DFT results

Task: estimate the r²SCAN+U result for BiFeO₄ (I4₁md) (600 K).
Answer: lattice thermal conductivity along the a axis 4.9 W/m-K, LTC along the b-axis 4.9 W/m-K and c-axis lattice thermal conductivity 5.8 W/m-K

Q: What does r²SCAN + spin-orbit coupling give for positive charge carriers (holes) in LaF₃ (P6₃/mmc)?
A: The Seebeck coefficient at room temperature and a carrier concentration of 1e+18 cm⁻³ is 617 uV/K, the Seebeck coefficient at room temperature and a carrier concentration of 1e+19 cm⁻³ is 420 uV/K, the Seebeck coefficient at room temperature and a carrier concentration of 1e+20 cm⁻³ is 228 uV/K and the Seebeck coefficient at room temperature and a carrier concentration of 1e+21 cm⁻³ is 81 uV/K.

Task: estimate the r²SCAN + spin-orbit coupling result for YbAuBi (P63mc) (remark: The undoped crystal's own electrons and holes change the coefficient by 10 μV/K or more up to 10²¹ per cm³ at 300 K, up to 10²¹ at 600 K and up to 10²¹ at 900 K, and the second set's often at heavier doping and lower temperature too. Those values, of which some even have their sign reversed, hang on the overlap, and on giving electrons and holes the same relaxation time. r2SCAN can close a real gap).
Answer: intrinsic a-axis conductivity normalised by the relaxation time τ at room temperature 49 ×10¹⁸ per Ω m s, intrinsic a-axis conductivity normalised by the relaxation time τ at 600 K 85 ×10¹⁸ per Ω m s, intrinsic a-axis conductivity normalised by the relaxation time τ at 900 K 120 ×10¹⁸ per Ω m s, c-axis electrical conductivity per relaxation time σ/τ of the undoped material at room temperature 25 ×10¹⁸ per Ω m s, c-axis electrical conductivity per relaxation time σ/τ of the undoped material at 600 K 44 ×10¹⁸ per Ω m s and c-axis electrical conductivity per relaxation time σ/τ of the undoped material at 900 K 70 ×10¹⁸ per Ω m s

Q: What does DFT-r2SCAN give for Ca₂B₂O₅ (P2₁/c) (600 K)?
A: The cubic force at classical thermal amplitudes (% of harmonic) is 19, the percent 4-phonon contribution to τ⁻¹ of heat-carrying phonons is 25 and the percentage of κ_lat carried by phonon coherences is 35.

Q: What does r²SCAN+rVV10 and HSE06 give for Mg₂MnSe₃ (Imm2)?
A: The longitudinal piezoelectric e constant maximised over direction is 0.24 C m⁻², the largest longitudinal piezoelectric charge coefficient is 5.2 pC/N, the maximum piezoelectric strain constant in shear is 9.2 pC/N, the absolute hydrostatic piezoelectric constant dh is 0.1 pC/N, the largest longitudinal piezoelectric voltage constant is 81.2 mV m/N and the (k_t²)_max is 1.1 %.

Task: estimate the DFT-r2SCAN result for Ca₄YO(BO₃)₃ (Cm).
Answer: mean on-site force constant Φii of Ca 143 N/m, mean on-site force constant Φii of Y 223 N/m, mean on-site force constant Φii of B 626 N/m and mean on-site force constant Φii of O 290 N/m

Task: estimate the DFT-r2SCAN result for Nb₂Co₂GaSb (I4̄2d) (600 K).
Answer: single-grain lattice thermal conductivity κl (a axis, 100 nm grain) 6.9 W/m-K, intragranular κ_lat along the b axis (grain size 100 nm) 6.9 W/m-K and lattice thermal conductivity along the c axis within a single 100 nm grain 6.3 W/m-K

Q: What does DFT-r2SCAN give for Ti₂Pt₂AlSb (I4̄2d)?
A: The upper limit of the phonon spectrum is 341 cm-1, the DOS-weighted average phonon frequency ωav is 195 cm-1, the Debye temperature from the mean phonon frequency is 375 K, the largest gap in the phonon spectrum is 18 cm-1, the zero-point vibrational energy is 36.3 meV/atom and the gravimetric heat capacity at constant volume (298 K) is 0.217 J/g·K.